Computed values

According to r²SCAN, LiIn<sub>2</sub>Bi (P4/mmm, #123) has a formation energy of -0.18 eV per atom.

According to r2SCAN+U, Cu3ScIn2O6 (P63/mcm) has a formation energy of -1.82 eV per atom.

According to r²SCAN, Sn4As3 (R-3m) has a formation energy of -0.05 eV per atom.

At the r²SCAN level, antiperovskite Co<sub>3</sub>SnC shows a formation energy of 0.15 eV per atom.